| crystal | case | functional | d_avg(Cr–O) [Å] | shortest intermolecular O···H distance [Å] | shortest intermolecular hydrogen–hydrogen contact distance [Å] | shortest intermolecular C···H distance [Å] | shortest intermolecular Cr···C distance [Å] |
|---|---|---|---|---|---|---|---|
| Cr(C5H7O2)3(cr) | P21/c phase, molecular solid, 4 formula units in each primitive cell | rev-vdW-DF2 | 1.959 | 2.30 | 2.14 | 2.77 | 4.31 |